First-principles data

r²SCAN on HSE06 geometries gives Cd on Ga's site next to P on N's site in wurtzite GaN (space group P63mc) (charge 0, spin 1/2, about Cs symmetry, nucleus: Ga with 3 N at 1.92 to 1.94 Å and 1 P at 2.22 Å, 2.22 Å from the atom with the most spin, mean of 2 alike) a ⁶⁹Ga quadrupole coupling constant of 9.84 MHz and a ∫(ρ↑ − ρ↓) dV over the atom's Voronoi cell of 0.004 electrons.

PBEsol on HSE06 geometries predicts that the Be–Li complex (Be_Ga–Li_Ga) in β-gallia (space group #12) (charge -2, spin 1/2, on the Ga site with 4 O at a mean 1.84 Å and the Ga site with 6 O at a mean 2.00 Å, about C1 symmetry, nucleus: Ga with 4 O at 1.81 to 1.86 Å, 3.37 Å from the atom with the most spin) has a ⁶⁹Ga quadrupole coupling constant of -19.5 MHz and a ∫(ρ↑ − ρ↓) dV over the atom's Voronoi cell of -0.001 electrons.